Computed values

- tetragonal Pd₂Al (I4/mcm): GGA-PBEsol V/N 14.5 Å^3/atom
- orthorhombic Ta₃Ti₃WIr₅ (Cmm2), periodic 1/1 multilayer: HSE V/N 15.4 Å^3/atom
- orthorhombic ordered CaGa₂Sn₀.₅Ge₀.₅ (Cmmm): PET-OMAD-S (machine-learned potential) V/N 20.3 Å^3/atom
- tetragonal Pd₂AgHg (P4/mmm): SOGGA11 V/N 17.4 Å^3/atom
- Fr2PtH2 (I4/mmm): vdW-DF2 V/N 30.4 Å^3/atom
- rhombohedral ordered Ba₁.₅Sr₁.₅SnO (R-3m), periodic 1/1 multilayer: r²SCAN V/N 30.0 Å^3/atom
- orthorhombic TiVB₂ (Pmc2₁), periodic 1/1 multilayer: r²SCAN V/N 9.8 Å^3/atom
- tetragonal CuNiO₂ (P-4m2), periodic 2/2 multilayer: MACE-MPA-0 (machine-learned potential) V/N 11.0 Å^3/atom